Simulation summary

formula & space group & case & theory & theoretical bandgap [eV] \\
\hline
AuAlS2 & C2/c, monoclinic & under biaxial strain of +0.75% in the (001) plane & HSE & 1.55 \\